[transition-state theory on rev-vdW-DF2//r²SCAN+rVV10] clean (110) surface of tungsten, reaction Hf(MeCp)2Me(OMe) → Hf(MeCp)2(OMe)* + Me* (Hf(MeCp)2Me(OMe) = methoxo(methyl)bis(methylcyclopentadienyl)hafnium) at a full inhibitor layer of aniline (bound by aniline → C6H6N* + ½ H2; 2.7 per nm²), 1.48 nm² surface unit cell, gas-phase pressure of 10 Pa (remark: not checked against measurements; a product has no bond to the surface, and might desorb; from a constrained structure, not a true saddle; its electronic state is in doubt; the product can fall back, so it assumes a further step that takes 1 s; with estimated vibrations): log10(net TOF / s⁻¹) at 150 °C, without competing reactions = -41.8, log10(net TOF / s⁻¹) at 250 °C, without competing reactions = -37.1, log10(net TOF / s⁻¹) at 350 °C, without competing reactions = -33.9
[transition-state theory on r²SCAN+rVV10] amorphous HfO2 with 6.7 OH per nm², carrying the product of O-H* + Mo(NtBu)2(NMe2)2 → O-Mo(NtBu)2(NMe2)* + HNMe2, reaction Mo(NtBu)2(NMe2)* + H2 → MoH(NtBu)(NHtBu)(NMe2)*, 2.39 nm² cell, gas at 10 Pa (remark: not checked against measurements; one patch of a glass that a learned potential made; other bonds change too; the product can fall back, so it assumes a further step that takes 1 s; the reference surface relaxed to a lower form; with estimated vibrations): log10(net TOF / s⁻¹) at 150 °C, without competing reactions = -12.8, log10(net TOF / s⁻¹) at 250 °C, without competing reactions = -12.3, log10(net TOF / s⁻¹) at 350 °C, without competing reactions = -12.2, log10(net TOF / s⁻¹) at 450 °C, without competing reactions = -12.1